First-principles data

## hcp gold(0001) surface (P6$_3$/mmc, No. 194), film thickness 21.9 Å
EAM (force field) results
surface energy γ: 0.78 J m-2
expt.: Au (Fm-3m): mean surface energy 1.4 J/m² (solid-vapor)

## SnGe2SiO8 (Pmmm)
HSE06 results
calculated energy band gap: 3.23 eV

## Cu1 In1 P4 Sn2 (I$\bar{4}$, No. 82), neutral indium monovacancy, 32 atoms per supercell, pure elements as reference
LDA results
remark: doubtful: it includes the strain energy of another functional's geometry
defect formation energy: 3.24 eV

## InAl3As4 (Cm), (010) surface, 8.2 Å film
PBEsol results
calculated E$_g$^dir: 1.425 eV